Calculated properties

Task: estimate the PBEsol result for 2H-SiC (P63mc) (+1.6% biaxial strain in the (11-20) plane).
Answer: E_strain 8.950 meV/atom and average in-plane stress (tensile positive) 8.476 GPa

Task: estimate the PET-OMat-S (machine-learned potential) result for Ge5C3 (Cm) (+2% (001) biaxial strain).
Answer: E_strain 7.402 meV/atom and average in-plane stress (tensile positive) 3.994 GPa

Q: What does GAM give for Na2TlNbO4 (sodium thallium niobium oxide) (I-42m) (ε_biax = -3% in the (001) plane, all other strains zero)?
A: The E_strain is 13.06 meV/atom and the average in-plane stress (tensile positive) is -3.864 GPa.

Q: What does PBEsol give for MgAl2SnO6 (magnesium aluminum tin oxide) (R3) (+1.5% (0001) biaxial strain)?
A: The E_strain is 6.081 meV/atom and the average in-plane stress (tensile positive) is 6.520 GPa.

Q: What does PBEsol give for ScAl3N4 (P3m1) (+0.5% biaxial strain in the (0001) plane)?
A: The E_strain is 0.556 meV/atom and the average in-plane stress (tensile positive) is 1.663 GPa.

Q: What does PBEsol give for Ba2Nb2O7 (barium niobium oxide) (C2/m) (-3% [010] uniaxial strain)?
A: The E_strain is 1.081 meV/atom and the stress along the uniaxial loading direction (positive for tension) is -0.550 GPa.

Task: estimate the PBEsol result for Al5PBi2Sb2 (R3m) (+1.6% (0001) biaxial strain).
Answer: E_strain 4.896 meV/atom and average in-plane stress (tensile positive) 1.692 GPa

Q: What does WC give for Sr4SnTe5 (strontium tin telluride) (I4/mmm) (ε = +1.5% along [001], all other strain components zero)?
A: The E_strain is 2.312 meV/atom and the stress along the uniaxial loading direction (positive for tension) is 1.334 GPa.

Q: What does Tersoff (force field) give for Ge5Si (I-4m2) (+0.8% (001) biaxial strain)?
A: The E_strain is 1.327 meV/atom and the average in-plane stress (tensile positive) is 1.208 GPa.

Task: estimate the r2SCAN result for beta-PtO2 (-1.5% [001] uniaxial strain).
Answer: E_strain 2.928 meV/atom and stress along the uniaxial loading direction (positive for tension) -5.573 GPa

Task: estimate the PBEsol result for BaAg2SnS2Se2 (C2) (+1% (001) biaxial strain).
Answer: E_strain 0.784 meV/atom and average in-plane stress (tensile positive) 0.482 GPa

Q: What does LDA give for half-Heusler YNiSb (-1.2% (001) biaxial strain)?
A: The E_strain is 4.638 meV/atom and the average in-plane stress (tensile positive) is -3.189 GPa.

Task: estimate the PBEsol result for Rb3TlCl4 (rubidium thallium chloride) (I4/mmm) (ε_biax = +3% in the (100) plane, all other strains zero).
Answer: E_strain 8.020 meV/atom and average in-plane stress (tensile positive) 1.139 GPa

Q: What does PBEsol give for Cs5AgCl4 (I4/mmm) (+1.6% uniaxial strain along [001])?
A: The E_strain is 0.879 meV/atom and the stress along the uniaxial loading direction (positive for tension) is 0.397 GPa.

Q: What does PBEsol give for NaAlAsH (P63mc) (+2% [11-20] uniaxial strain)?
A: The E_strain is 1.905 meV/atom and the stress along the uniaxial loading direction (positive for tension) is 1.646 GPa.

Task: estimate the r2SCAN result for LiScPtSi (lithium scandium platinum silicide) (F-43m) (+2% (001) biaxial strain).
Answer: E_strain 6.261 meV/atom and average in-plane stress (tensile positive) 3.531 GPa

Task: estimate the PET-MAD-S 1.6 (machine-learned potential) result for alpha-Sn (Fd-3m) (ε_biax = +2% in the (111) plane, all other strains zero).
Answer: E_strain 7.945 meV/atom and average in-plane stress (tensile positive) 1.705 GPa

Task: estimate the PET-OMat-S (machine-learned potential) result for FeNbF6 (iron niobium fluoride) (Fm-3m) (ε_biax = +1% in the (001) plane, all other strains zero).
Answer: E_strain 1.855 meV/atom and average in-plane stress (tensile positive) 1.673 GPa

Task: estimate the r2SCAN result for Ruddlesden-Popper Ba2SnO4 (-1.6% (001) biaxial strain).
Answer: E_strain 5.647 meV/atom and average in-plane stress (tensile positive) -3.560 GPa

Task: estimate the rVV10 result for Ca2In2S5 (P-3m1) (+1.6% biaxial strain in the (0001) plane).
Answer: E_strain 3.511 meV/atom and average in-plane stress (tensile positive) 1.340 GPa

Task: estimate the PET-OMat-S (machine-learned potential) result for NaCaLaF6 (sodium calcium lanthanum fluoride) (P3) (-2% (0001) biaxial strain).
Answer: E_strain 4.105 meV/atom and average in-plane stress (tensile positive) -2.451 GPa

Q: What does LDA give for stannite Cu2CdGeTe4 (+1.6% [001] uniaxial strain)?
A: The E_strain is 0.873 meV/atom and the stress along the uniaxial loading direction (positive for tension) is 0.627 GPa.

Q: What does SevenNet-0 (machine-learned potential) give for AlBN2 (R3m) (strained +2.25% in shear between [1-100] and [0001])?
A: The E_strain is 1.278 meV/atom and the stress in shear is 2.215 GPa.

Q: What does PET-OMat-S+D3(BJ) (machine-learned potential) give for stannite Cu2CdGeSe4 (+1.6% [100] uniaxial strain)?
A: The E_strain is 0.647 meV/atom and the stress along the uniaxial loading direction (positive for tension) is 0.567 GPa.

Q: What does PET-OMAD-S (machine-learned potential) give for In2Ga3As4Sb (R3m) (+2% (0001) biaxial strain)?
A: The E_strain is 6.355 meV/atom and the average in-plane stress (tensile positive) is 1.884 GPa.

Task: estimate the PBEsol result for H2CdO2 (Cm) (ε_biax = +3% in the (001) plane, all other strains zero).
Answer: E_strain 7.264 meV/atom and average in-plane stress (tensile positive) 3.597 GPa

Q: What does vdW-DF-cx give for Be2SnSiAs4 (I-4) (+1.6% biaxial strain in the (110) plane)?
A: The E_strain is 5.114 meV/atom and the average in-plane stress (tensile positive) is 2.463 GPa.

Task: estimate the r²SCAN+D3(BJ)-ATM result for CaSnO3 (calcium tin oxide) (Cmcm) (-2% [100] uniaxial strain).
Answer: E_strain 5.461 meV/atom and stress along the uniaxial loading direction (positive for tension) -7.314 GPa

Q: What does LDA give for 1T-PtS2 (P-3m1) (strained +3.38% in shear between [1-100] and [0001]) (remark: doubtful: it relaxed to a cell whose proportions differ from the given one's by over 8%)?
A: The E_strain is 3.185 meV/atom and the stress in shear is 1.777 GPa.

Task: estimate the r2SCAN result for BaCu2GeS4 (P3121) (+1.6% biaxial strain in the (0001) plane).
Answer: E_strain 3.757 meV/atom and average in-plane stress (tensile positive) 1.706 GPa

Q: What does PBEsol give for HgCd4STe4 (R3m) (-0.8% biaxial strain in the (0001) plane)?
A: The E_strain is 0.974 meV/atom and the average in-plane stress (tensile positive) is -0.607 GPa.

Task: estimate the PET-OMAD-S+D3(BJ) (machine-learned potential) result for Ga2AlNP2 (Imm2) (-1% biaxial strain in the (001) plane).
Answer: E_strain 1.564 meV/atom and average in-plane stress (tensile positive) -1.523 GPa